{"formula": "NbWAl", "sg": "Imma", "xc": "HSE06", "remark": "doubtful: it includes the strain energy of another functional's geometry", "energy of formation [eV per atom]": -0.13}
{"formula": "PdAu2InSb", "sg": "P3m1", "xc": "MACE-MPA-0 (machine-learned potential)", "remark": "doubtful: it relaxed to a cell whose proportions differ from the given one's by over 8%", "energy of formation [eV per atom]": -0.17}
{"formula": "MnPdO4", "sg": "P-1", "xc": "rVV10", "energy of formation [eV per atom]": -1.13}
{"formula": "Ge3Si4", "sg": "R-3m", "xc": "r²SCAN+SOC", "remark": "doubtful: it includes the strain energy of another functional's geometry", "energy of formation [eV per atom]": 0.01}
{"formula": "Pt2Te", "sg": "P6_3/mmc", "xc": "SOGGA", "energy of formation [eV per atom]": -0.15}
{"formula": "TiNbCo4Al2", "sg": "Pmm2", "xc": "LDA", "remark": "doubtful: it includes the strain energy of another functional's geometry", "energy of formation [eV per atom]": -0.31}
{"formula": "BaPdAlIn", "sg": "R3m", "xc": "r²SCAN+SOC", "energy of formation [eV per atom]": -0.60}
{"formula": "MgHgS2", "sg": "R-3m", "xc": "r2SCAN", "energy of formation [eV per atom]": -0.91}
{"formula": "IrB", "sg": "P-6m2", "xc": "RPA@r²SCAN", "remark": "doubtful: it includes the strain energy of another functional's geometry", "energy of formation [eV per atom]": -0.14}
{"formula": "TiV2Si6", "sg": "C222", "xc": "r2SCAN", "energy of formation [eV per atom]": -0.48}
{"formula": "TiMoN", "sg": "P4/nmm", "xc": "optB88-vdW", "energy of formation [eV per atom]": -1.38}
{"formula": "Na2InRhCl6", "sg": "R3", "xc": "mBEEF", "remark": "doubtful: it includes the strain energy of another functional's geometry", "energy of formation [eV per atom]": -1.33}